Simulation summary

Task: estimate the r²SCAN result for hexagonal Nb<sub>2</sub>FeAl<sub>3</sub> (space group P6<sub>3</sub>/mmc, no. 194).
Answer: unscreened plasma energy of free electrons 2.47 eV, lowest plasmon 18.72 eV, sunlight absorbed by an opaque piece 43 %, daylight through a 10 nm film 20 %, width of hyperbolic range 0.00 eV and mean interband ε2 from 800 to 2500 nm 41

Q: What does r²SCAN+rVV10 give for monoclinic La<sub>6</sub>Si<sub>2</sub>Te<sub>3</sub>S (space group C2/m, no. 12)?
A: The unscreened plasma energy of free electrons is 3.10 eV, the least unscreened plasma energy over polarisations is 2.66 eV, the lowest plasmon is 13.67 eV, the sunlight absorbed by an opaque piece is 66 %, the daylight through a 10 nm film is 52 % and the width of hyperbolic range is 0.00 eV.

Task: estimate the r²SCAN result for orthorhombic Ca<sub>3</sub>Mg<sub>9</sub>Pd<sub>2</sub> (space group Immm, no. 71).
Answer: unscreened plasma energy of free electrons 4.94 eV, least unscreened plasma energy over polarisations 4.87 eV, lowest plasmon 10.47 eV, plasmonic quality −ε1/ε2 at 633 nm 2.1, sunlight absorbed by an opaque piece 19 % and daylight through a 10 nm film 45 %

Task: estimate the r²SCAN result for Y6BSe5 (space group C2/m).
Answer: unscreened plasma energy of free electrons 3.97 eV, least unscreened plasma energy over polarisations 3.85 eV, lowest plasmon 16.54 eV, sunlight absorbed by an opaque piece 60 %, daylight through a 10 nm film 63 % and width of hyperbolic range 0.00 eV

Task: estimate the r²SCAN result for orthorhombic BaNi<sub>2</sub>In (space group Pmma, no. 51).
Answer: unscreened plasma energy of free electrons 3.72 eV, least unscreened plasma energy over polarisations 3.44 eV, lowest plasmon 10.69 eV, plasmonic quality −ε1/ε2 at 633 nm 0.13, sunlight absorbed by an opaque piece 42 % and daylight through a 10 nm film 31 %

Q: What does r²SCAN give for rhombohedral Ti<sub>5</sub>C<sub>4</sub>N (space group R-3m, no. 166)?
A: The unscreened plasma energy of free electrons is 4.20 eV, the least unscreened plasma energy over polarisations is 3.67 eV, the lowest plasmon is 12.16 eV, the sunlight absorbed by an opaque piece is 52 %, the daylight through a 10 nm film is 25 % and the width of hyperbolic range is 0.00 eV.

Q: What does r²SCAN give for orthorhombic Cu<sub>2</sub>Si (space group Cmcm, no. 63)?
A: The unscreened plasma energy of free electrons is 5.56 eV, the least unscreened plasma energy over polarisations is 4.25 eV, the lowest plasmon is 18.05 eV, the plasmonic quality −ε1/ε2 at 633 nm is 0.33, the sunlight absorbed by an opaque piece is 32 % and the daylight through a 10 nm film is 19 %.

Q: What does r²SCAN+rVV10 give for monoclinic Y<sub>6</sub>SiTe<sub>5</sub> (space group C2/m, no. 12)?
A: The unscreened plasma energy of free electrons is 3.31 eV, the least unscreened plasma energy over polarisations is 3.13 eV, the lowest plasmon is 15.82 eV, the sunlight absorbed by an opaque piece is 60 %, the daylight through a 10 nm film is 58 % and the width of hyperbolic range is 0.00 eV.

Task: estimate the r²SCAN result for ZrNbB2 (space group Amm2).
Answer: unscreened plasma energy of free electrons 4.63 eV, least unscreened plasma energy over polarisations 3.25 eV, lowest plasmon 20.56 eV, sunlight absorbed by an opaque piece 48 %, daylight through a 10 nm film 26 % and width of hyperbolic range 0.12 eV

Task: estimate the r²SCAN result for tetragonal Sc<sub>3</sub>Ni<sub>2</sub>Ir (space group P4/mmm, no. 123).
Answer: unscreened plasma energy of free electrons 5.43 eV, least unscreened plasma energy over polarisations 4.98 eV, lowest plasmon 13.26 eV, plasmonic quality −ε1/ε2 at 633 nm 0.37, sunlight absorbed by an opaque piece 41 % and daylight through a 10 nm film 47 %

Task: estimate the r²SCAN result for tetragonal Ca<sub>2</sub>RhZn<sub>3</sub>Ge<sub>4</sub> (space group P-4m2, no. 115).
Answer: unscreened plasma energy of free electrons 5.08 eV, least unscreened plasma energy over polarisations 3.75 eV, lowest plasmon 14.57 eV, plasmonic quality −ε1/ε2 at 633 nm 0.17, sunlight absorbed by an opaque piece 36 % and daylight through a 10 nm film 32 %

Q: What does r²SCAN+rVV10 give for rhombohedral CaYTeSe (space group R3m, no. 160)?
A: The unscreened plasma energy of free electrons is 3.89 eV, the least unscreened plasma energy over polarisations is 3.14 eV, the lowest plasmon is 1.78 eV, the width of clear window above plasmon is 0.00 eV, the sunlight absorbed by an opaque piece is 61 % and the daylight through a 10 nm film is 82 %.